Calculated properties

| Crystal | Space group | Functional | Remark | Result |
|---|---|---|---|---|
| Fm-3m NaF(100) on Fm-3m BaTe(100) | - | r²SCAN+rVV10 with HSE06 band edges | - | valence band step from BaTe to NaF -4.88 eV; conduction band step from BaTe to NaF 1.91 eV |
| GaN/a-Al0.5Y0.5O1.29N0.14 interface | - | r²SCAN with hybrid band edges | a learned potential made the glass | valence band offset (hole barrier) 0.594 eV |
| Fm-3m Cu(100)/Pnma SrHfO3(010) | - | r²SCAN+rVV10 with HSE06 band edges | this method failed a lab check: a barrier's change between two metals on one substrate | n-type SBH 2.13 eV; p-type SBH 3.61 eV |
| Na2AlSi3ON5 | P31, trigonal | r2SCAN | - | enthalpy of formation -1.5 eV per atom |